formula, case, functional, remark, result
amorphous HfO₂ with a surface OH density of 6.7 nm⁻², "C atom (bonded to 2 H, O and C) of intact adsorbed EtOH, adsorbate coverage of 0.84 per nm²", PBEsol ΔSCF on r²SCAN+rVV10 geometries, "not checked against measurements; one small patch, and a learned potential made the glass", "core-level C 1s binding-energy shift (relative to C bonded to 2 H, O and C in gaseous EtOH) -1.06 eV"
reactant complex of the gas-phase abstraction Ru(EtCp)(dmpd) + OH → Ru(cyclo[C(CH2CH2)CHCHCHCH])(dmpd) + H2O, "doublet; dmpd: 2,4-dimethylpentadienyl", r²SCAN-D4//ωB97X-D3(BJ), not checked against measurements, enthalpy relative to the separated reactants at 298 K -146.5 kJ/mol
substitutional W at the Ti site 1.0 Å below the Si-terminated C54-TiSi₂(111) surface, c > b > a cell setting, BEEF-vdW on rescaled rev-vdW-DF2 geometries, the same calculation in rev-vdW-DF2 missed its lab check on pure metals; the clean surface is partly reconstructed, reaction energy ΔE for host + W(s) → W-substituted host + Ti(s) 0.77 eV; segregation energy ΔE_seg referenced to a like site 4.7 Å beneath the surface (negative values favour this site) 0.04 eV
monoclinic Ga₂O₃, "P_O, charge 0, spin 1/2, on the O site with 3 Ga at a mean 1.91 Å, about Cs symmetry, nucleus: Ga with 3 O at 1.83 to 1.84 Å and 1 P at 2.20 Å, 2.2 Å from the atom with the most spin", DD-PBE0 on HSE06 geometries, this charge is never the stable one; the isotropic part lacks core polarization, ⁶⁹Ga isotropic hyperfine coupling -54.2 MHz; ⁶⁹Ga anisotropic hyperfine parameter b (A∥ = a + 2b) 4.29 MHz